First-principles data

According to r2SCAN, ordered Ge<sub>2.5</sub>Si<sub>1.5</sub>C<sub>3</sub> (Cm) ((001) in-plane biaxial strain of -2%) (remark: doubtful: two programs disagree under PBEsol) has an energy relative to the unstrained cell of 9.962 meV/atom. According to PET-OMAD-S (machine-learned potential), MgAg<sub>2</sub>SnSe<sub>4</sub> (I-42m) ((110) biaxial strain, ε<sub>∥</sub> = +1.5%, ε<sub>⊥</sub> = 0) has an energy relative to the unstrained cell of 4.061 meV/atom and a mean in-plane stress, positive in tension of 1.558 GPa. According to HSE06, Zn<sub>2</sub>SbTi<sub>3</sub>O<sub>8</sub> (R-3m) ((10-10) in-plane biaxial strain of -1%) (remark: doubtful: the cells may differ in a second way, such as a distortion that only some of them made, so their differences needn't come from the stated change) has an energy relative to the unstrained cell of -2.618 meV/atom and a mean in-plane stress, positive in tension of -1.342 GPa. According to LDA, WTiIr<sub>2</sub>O<sub>8</sub> (Cmm2) ((100) in-plane biaxial strain of -1%) has an energy relative to the unstrained cell of 4.382 meV/atom and a mean in-plane stress, positive in tension of -6.845 GPa. According to PET-MAD-S 1.6 (machine-learned potential), In<sub>2</sub>TaNbO<sub>8</sub> (P2) ((010) in-plane biaxial strain of +1.2%) has an energy relative to the unstrained cell of 3.152 meV/atom and a mean in-plane stress, positive in tension of 3.472 GPa. According to rev-vdW-DF2, Bi4Se3Te3 (R3m) (+1.6% uniaxial strain along [11-20]) has an energy relative to the unstrained cell of 1.293 meV/atom and a uniaxial stress, positive in tension of 0.815 GPa. At the PET-OMAD-S (machine-learned potential) level, Sn<sub>2</sub>Si<sub>2</sub>CGe<sub>3</sub> (Cmm2) (applied [001]–[010] shear of +3%) shows an energy relative to the unstrained cell of 2.636 meV/atom and a shear stress of 1.404 GPa. According to PBEsol, ordered Si<sub>0.5</sub>Sn<sub>0.5</sub> (P-3m1) (uniaxial strain ∥ [11-20]: +1%) has an energy relative to the unstrained cell of 0.833 meV/atom and a uniaxial stress, positive in tension of 0.992 GPa.